Simulation summary

## SrCaRh2Ge2 (P4mm)
MS1 results
remark: doubtful: it includes the strain energy of another functional's geometry
formation energy per atom: -0.75 eV/atom

## Ga2TaNbO8 (P2)
DFT (r2SCAN) results
formation energy per atom: -2.63 eV/atom